Computed values

Calculations on Mn₄Rh₄CuIr₃Si₄ (P4̄3m) with SCAN+rVV10 yield a net spin moment of 1.17 μB per atom.
Calculations on NpCu₄Al₈ (I4/mmm) (+4.5% biaxial strain in the (001) plane) with HSE06 hybrid DFT yield a net spin moment of 0.32 μB per atom.